compound	space group	method	remark	result
AgCuS	Pnma	r2SCAN+SOC	The undoped crystal's own electrons and holes change the coefficient by 10 μV/K or more up to 10¹⁸ per cm³ at 600 K and up to 10¹⁹ at 900 K, and the second set's often at heavier doping and lower temperature too. Those values, of which some even have their sign reversed, hang on the gap, and on giving electrons and holes the same relaxation time. r2SCAN usually makes a gap too narrow	undoped conductivity over relaxation time (c, 300 K) 5.8e-06 ×10¹⁸ per Ω m s
anorpiment (arsenious sulfide)	-	r2SCAN+SOC	-	undoped conductivity over relaxation time (900 K) 2.4e-05 ×10¹⁸ per Ω m s
thallium lead triiodide	Cmcm, no. 63	HSE06+SOC	-	undoped conductivity over relaxation time (a, 900 K) 3.7e-05 ×10¹⁸ per Ω m s; undoped conductivity over relaxation time (b, 900 K) 1.6e-05 ×10¹⁸ per Ω m s; undoped conductivity over relaxation time (c, 900 K) 2.6e-05 ×10¹⁸ per Ω m s
Ca2Ga2Se2S3	P-3m1	HSE06+SOC	-	undoped conductivity over relaxation time (900 K) 6e-05 ×10¹⁸ per Ω m s
Ga2Zn2O5	R3m, no. 160	r2SCAN+SOC	-	undoped conductivity over relaxation time (900 K) 0.00029 ×10¹⁸ per Ω m s
Ca2SrPN	P4/mmm, no. 123	HSE06+SOC	-	undoped conductivity over relaxation time (a, 600 K) 1.9e-05 ×10¹⁸ per Ω m s; undoped conductivity over relaxation time (a, 900 K) 0.0018 ×10¹⁸ per Ω m s; undoped conductivity over relaxation time (c, 600 K) 7.5e-05 ×10¹⁸ per Ω m s; undoped conductivity over relaxation time (c, 900 K) 0.0059 ×10¹⁸ per Ω m s
Bi2Sn3Te2S4	R-3m	HSE06+SOC	-	undoped conductivity over relaxation time (c, 300 K) 0.13 ×10¹⁸ per Ω m s; undoped conductivity over relaxation time (c, 600 K) 0.80 ×10¹⁸ per Ω m s; undoped conductivity over relaxation time (c, 900 K) 1.6 ×10¹⁸ per Ω m s
PtPd2MgO6	Cmmm, no. 65	HSE06+SOC	-	undoped conductivity over relaxation time (c, 300 K) 0.0084 ×10¹⁸ per Ω m s; undoped conductivity over relaxation time (c, 600 K) 0.77 ×10¹⁸ per Ω m s; undoped conductivity over relaxation time (c, 900 K) 5.2 ×10¹⁸ per Ω m s
nevskite (BiSe)	P-3m1	HSE06+SOC	-	undoped conductivity over relaxation time (c, 300 K) 1.2 ×10¹⁸ per Ω m s; undoped conductivity over relaxation time (c, 600 K) 1.5 ×10¹⁸ per Ω m s; undoped conductivity over relaxation time (c, 900 K) 2.9 ×10¹⁸ per Ω m s
Bi4O4Se3	Amm2, no. 38	HSE06+SOC	-	undoped conductivity over relaxation time (a, 300 K) 2.3e-06 ×10¹⁸ per Ω m s; undoped conductivity over relaxation time (b, 300 K) 4.7e-06 ×10¹⁸ per Ω m s
AlTi4N3	P63/mmc	r2SCAN+SOC	The undoped crystal's own electrons and holes change the coefficient by 10 μV/K or more up to 10²¹ per cm³ at 300 K, up to 10²¹ at 600 K and up to 10²¹ at 900 K, and the second set's often at heavier doping and lower temperature too. Those values, of which some even have their sign reversed, hang on the overlap, and on giving electrons and holes the same relaxation time. r2SCAN can close a real gap. HSE06 gives these bands no gap	undoped conductivity over relaxation time (c, 300 K) 62 ×10¹⁸ per Ω m s; undoped conductivity over relaxation time (c, 600 K) 66 ×10¹⁸ per Ω m s; undoped conductivity over relaxation time (c, 900 K) 71 ×10¹⁸ per Ω m s
GaPt2Ti2Sb	I-42d, no. 122	HSE06+SOC	-	undoped conductivity over relaxation time (a, 600 K) 2.8e-05 ×10¹⁸ per Ω m s; undoped conductivity over relaxation time (a, 900 K) 0.0039 ×10¹⁸ per Ω m s; undoped conductivity over relaxation time (c, 600 K) 2.4e-05 ×10¹⁸ per Ω m s; undoped conductivity over relaxation time (c, 900 K) 0.0030 ×10¹⁸ per Ω m s
CuCoZrS4	Imma	HSE06+SOC	-	undoped conductivity over relaxation time (600 K) 0.0013 ×10¹⁸ per Ω m s; undoped conductivity over relaxation time (900 K) 0.045 ×10¹⁸ per Ω m s
SnPbTe2	R3m, no. 160	HSE06+SOC	-	undoped conductivity over relaxation time (a, 900 K) 4.6 ×10¹⁸ per Ω m s; undoped conductivity over relaxation time (c, 600 K) 1.8 ×10¹⁸ per Ω m s
LaMg3As3	P63/mmc	HSE06+SOC	-	undoped conductivity over relaxation time (c, 600 K) 6.7e-05 ×10¹⁸ per Ω m s; undoped conductivity over relaxation time (c, 900 K) 0.0042 ×10¹⁸ per Ω m s
Sc2O2Se	P63/mmc, no. 194	HSE06+SOC	-	undoped conductivity over relaxation time (a, 900 K) 2.8e-05 ×10¹⁸ per Ω m s; undoped conductivity over relaxation time (c, 900 K) 8.5e-06 ×10¹⁸ per Ω m s
GaAl4Sb5	Imm2	HSE06+SOC	-	undoped conductivity over relaxation time (a, 600 K) 1.4e-05 ×10¹⁸ per Ω m s; undoped conductivity over relaxation time (b, 600 K) 9.1e-06 ×10¹⁸ per Ω m s; undoped conductivity over relaxation time (c, 600 K) 1.1e-05 ×10¹⁸ per Ω m s
AuI	P42/ncm	HSE06+SOC	-	undoped conductivity over relaxation time (900 K) 4.4e-05 ×10¹⁸ per Ω m s
SrAgScSe3	P21/m	HSE06+SOC	-	undoped conductivity over relaxation time (best conducting, 600 K) 1e-05 ×10¹⁸ per Ω m s; undoped conductivity over relaxation time (second, 600 K) 5.6e-06 ×10¹⁸ per Ω m s; undoped conductivity over relaxation time (third, 600 K) 1.3e-06 ×10¹⁸ per Ω m s
Ag4CdGe2S7	Cc	HSE06+SOC	-	undoped conductivity over relaxation time (900 K) 8.6e-05 ×10¹⁸ per Ω m s
Pt4Zr3Sb4	I-42m, no. 121	HSE06+SOC	-	undoped conductivity over relaxation time (a, 600 K) 1.6e-05 ×10¹⁸ per Ω m s
SnBi4Te7	P-3m1, no. 164	r2SCAN+SOC	The undoped crystal's own electrons and holes change the coefficient by 10 μV/K or more up to 10¹⁹ per cm³ at 300 K, up to 10²⁰ at 600 K and up to 10²⁰ at 900 K, and the second set's often at heavier doping and lower temperature too. Those values, of which some even have their sign reversed, hang on the gap, and on giving electrons and holes the same relaxation time. r2SCAN usually makes a gap too narrow. HSE06 gives these bands a gap of 0.06 eV	undoped conductivity over relaxation time (c, 300 K) 0.59 ×10¹⁸ per Ω m s; undoped conductivity over relaxation time (c, 600 K) 1.4 ×10¹⁸ per Ω m s; undoped conductivity over relaxation time (c, 900 K) 2.3 ×10¹⁸ per Ω m s
BiCa4SbS	I4mm, no. 107	HSE06+SOC	-	undoped conductivity over relaxation time (a, 600 K) 0.00013 ×10¹⁸ per Ω m s; undoped conductivity over relaxation time (a, 900 K) 0.0076 ×10¹⁸ per Ω m s; undoped conductivity over relaxation time (c, 600 K) 0.00011 ×10¹⁸ per Ω m s; undoped conductivity over relaxation time (c, 900 K) 0.0055 ×10¹⁸ per Ω m s
lanthanum(III) iodide	Cmcm, no. 63	r2SCAN+SOC	-	undoped conductivity over relaxation time (900 K) 2.7e-05 ×10¹⁸ per Ω m s
ordered HgSe0.2S0.8	P3m1, no. 156	r2SCAN+SOC	The undoped crystal's own electrons and holes change the coefficient by 10 μV/K or more up to 10¹⁹ per cm³ at 300 K, up to 10²⁰ at 600 K and up to 10²⁰ at 900 K, and the second set's often at heavier doping and lower temperature too. Those values, of which some even have their sign reversed, hang on the gap, and on giving electrons and holes the same relaxation time. r2SCAN can close a real gap	undoped conductivity over relaxation time (c, 300 K) 0.69 ×10¹⁸ per Ω m s; undoped conductivity over relaxation time (c, 600 K) 1.7 ×10¹⁸ per Ω m s; undoped conductivity over relaxation time (c, 900 K) 2.8 ×10¹⁸ per Ω m s
TiAgLaO4	P4/nmm, no. 129	r2SCAN+SOC	-	undoped conductivity over relaxation time (900 K) 7.4e-05 ×10¹⁸ per Ω m s
calcium metaplumbate	Pnma, no. 62	r2SCAN+SOC	The undoped crystal's own electrons and holes change the coefficient by 10 μV/K or more up to 10¹⁸ per cm³ at 900 K, and the second set's often at heavier doping and lower temperature too. Those values hang on the gap, and on giving electrons and holes the same relaxation time. r2SCAN usually makes a gap too narrow. HSE06 gives these bands a gap of 1.70 eV	undoped conductivity over relaxation time (a, 600 K) 6.4e-05 ×10¹⁸ per Ω m s; undoped conductivity over relaxation time (b, 600 K) 6.4e-05 ×10¹⁸ per Ω m s; undoped conductivity over relaxation time (c, 600 K) 4.9e-05 ×10¹⁸ per Ω m s
B6C	R-3m, no. 166	HSE06+SOC	-	undoped conductivity over relaxation time (300 K) 0.48 ×10¹⁸ per Ω m s; undoped conductivity over relaxation time (600 K) 4.2 ×10¹⁸ per Ω m s; undoped conductivity over relaxation time (900 K) 9.9 ×10¹⁸ per Ω m s
ordered GeSe0.75S0.25	P-1, no. 2	HSE06+SOC	-	undoped conductivity over relaxation time (600 K) 1.1e-05 ×10¹⁸ per Ω m s
Bi2Sr2Ba2S	I4/mmm, no. 139	HSE06+SOC	-	undoped conductivity over relaxation time (300 K) 1.3e-05 ×10¹⁸ per Ω m s; undoped conductivity over relaxation time (600 K) 0.012 ×10¹⁸ per Ω m s; undoped conductivity over relaxation time (900 K) 0.14 ×10¹⁸ per Ω m s
As2Te2Se	R-3m, no. 166	r2SCAN+SOC	The undoped crystal's own electrons and holes change the coefficient by 10 μV/K or more up to 10¹⁸ per cm³ at 600 K and up to 10¹⁹ at 900 K, and the second set's often at heavier doping and lower temperature too. Those values, of which some even have their sign reversed, hang on the gap, and on giving electrons and holes the same relaxation time. r2SCAN usually makes a gap too narrow. HSE06 gives these bands a gap of 0.61 eV	undoped conductivity over relaxation time (a, 600 K) 0.14 ×10¹⁸ per Ω m s
In2WO6	P42/mnm	r2SCAN+SOC	-	undoped conductivity over relaxation time (a, 900 K) 1.5e-05 ×10¹⁸ per Ω m s; undoped conductivity over relaxation time (c, 900 K) 3.2e-05 ×10¹⁸ per Ω m s